Calculated properties

When a Zn atom (neighbours O at 1.94, 1.95 and 1.96 Å; H at 1.78 Å; nearest metal Zn at 3.12 Å; 1.78 Å from the defect) at an O vacancy with two H 4.1 and 4.2 Å away (charge 0; as two H on metals; the missing O was bonded to 4 In; the metals nearest to the vacant site are In at 2.3 Å, In at 2.6 Å, In at 2.6 Å, In at 2.8 Å and Zn at 3.0 Å) in amorphous In-Zn oxide (In:Zn = 1:2) is calculated with r²SCAN (remark: such values missed their lab check; a learned potential made the glass), the ⁶⁷Zn NQCC (C_Q) is 23.2 MHz and the quadrupolar asymmetry parameter η_Q is 0.47.